DFT results

| Formula | Space group | Case | Functional | Computed energy gap [eV] | lab value |
|---|---|---|---|---|---|
| MgY3C | No. 221 | +1% strain applied along the [110] axis | AM05 | 0.00 | - |
| ordered ZnSe0.5Te0.5 | No. 115 | - | DFT-HSE06 | 1.96 | ZnSe0.5Te0.5 (alloy, F-43m): band gap 2.12 eV |
| Mo2Al | No. 194 | - | AM05 | 0.00 | - |
| RbLi2YCl6 | R-3 | - | BLYP | 5.25 | - |